First-principles data

| Formula | Symmetry | Case | Method | Remark | Result |
|---|---|---|---|---|---|
| CuIrRu8Ni6 | C2/m | - | PET-OMat-S (machine-learned potential) | - | E_form 0.16 eV/atom |
| Y2Zn6Ge3 | P-62m | - | PET-MAD-S 1.6 (machine-learned potential) | - | G_VRH 40.65 GPa; E_VRH 105.4 GPa; C11 143.8 GPa; C12 66.11 GPa; C13 50.61 GPa; C33 153.7 GPa |
| Ba2Ga3Sn | Pmm2 | substitutional Zn on the Sn site (Zn_Sn), site fraction 1/4 | r²SCAN | - | substitutional energy 0.99 eV |
| FeSO4 | Pnma | neutral O vacancy (1-fold site), 48-atom cell, from the pure elements | HSE | doubtful: it includes the strain energy of another functional's geometry | defect formation energy 2.98 eV |